| formula | space group | case | method | remark | carbon–silicon distance for the 2 closest silicon neighbors [Å] | force constant k of the C–Si stretch (2 nearest Si atoms) [eV/Å²] | minimum carbon–germanium separation r_min [Å] | k_stretch(C–Ge) for the nearest Ge [eV/Å²] |
|---|---|---|---|---|---|---|---|---|
| zinc-blende GeSi | F-43m | interstitial C, ordered model, charge +1, 1 unpaired electron | HSE06 | from a small supercell, whose images affect the defect strongly | 1.84 | 13.6 | 1.87 | 16.7 |